According to DFT (PBEsol), the band of the Si-O stretch of OH bonded to Si (mixed with the bend of OH bonded to Si; motion of the slab's own bonds; the higher in wavenumber of 2 such; one mode per cell) at the reacting site before the step O-H* + O-SiCl3* → (O)2SiCl2* + HCl (earlier: SiCl4 binds at O-H and loses Cl as HCl) on a-SiO$_{2}$ surface at a coverage of 4.1 OH/nm² (cell area 1.5 nm²) (remark: not checked against measurements; one small patch, and a learned potential made the glass; rough, from few k-points) has a sum of the two in-plane components of the infrared intensity per cell of 220 km/mol.

At the DFT (PBEsol) level, the band of the O-H stretch of hydrogen-bonded OH bonded to two Al and Hf (2 modes per cell) at the reacting site before the step O-H* + O-Hf(OH)3* → (O)2Hf(OH)2* + H2O (earlier: HfCl4 binds at O-H and loses Cl as HCl, then H2O replaces the grafted group's Cl with OH, releasing HCl (three times)) on hydroxyl-terminated α-Al$_{2}$O$_{3}$(0001) (15.3 μ-OH/nm²) (cell area 1.4 nm²) (remark: not checked against measurements; rough, from few k-points) shows a sum of the two in-plane components of the infrared intensity per cell of 1700 km/mol.

At the DFT (PBEsol) level, the band of the bend of GeH bonded to Ge and two Si (2 modes per cell) at the reacting site after the step SbH3(g) → SbH2* + H* (at the two atoms of one dimer (bare Ge and bare Ge)) on otherwise H-covered Si(001)-2×1 (2.4 nm² cell) (remark: not checked against measurements; another conformer than in r2SCAN+rVV10; the product may have lower forms) shows an infrared band strength per cell for out-of-plane polarisation of 0.4 km/mol.

According to DFT (PBEsol), the band of the symmetric C-H stretch of CH3 bonded to Pt (3 modes per cell) at the reacting site after the step Pt(MeCp)Me3 → C9H15Pt* + H* (Pt(MeCp)Me3 dissociates at a C-H bond of the ring's methyl) on clean (111) surface of iridium (cell area 1.0 nm²) (remark: not checked against measurements; the product may have lower forms) has an infrared band strength per cell for out-of-plane polarisation of 22 km/mol.